{"formula": "SiGe3O8", "sg": "C2, no. 5", "xc": "MACE-MPA-0 (machine-learned potential)", "mixing energy relative to SiO2 and GeO2 in the P41212 structure [meV/atom]": 5.099}
{"formula": "Si3GeO8", "sg": "C2", "xc": "PBEsol", "mixing energy relative to SiO2 and GeO2 in the P41212 structure [meV/atom]": 6.799}